According to r2SCAN+rVV10, Sc3SbTe3 (space group No. 214) has a scandium phonon band centre of 182 cm^-1, an antimony phonon band centre of 122 cm^-1 and a tellurium phonon band centre of 101 cm^-1. At the r²SCAN level, Ti5CaO11 (space group No. 62) shows a calcium phonon band centre of 195 cm^-1, a titanium phonon band centre of 320 cm^-1 and an oxygen phonon band centre of 429 cm^-1. According to r²SCAN, MnBaSi2S6 (space group No. 15) has a barium phonon band centre of 84 cm^-1, a manganese phonon band centre of 123 cm^-1, a silicon phonon band centre of 375 cm^-1 and a sulfur phonon band centre of 241 cm^-1. According to r²SCAN, MoTaN (space group No. 129) has a tantalum phonon band centre of 149 cm^-1, a molybdenum phonon band centre of 232 cm^-1 and a nitrogen phonon band centre of 532 cm^-1.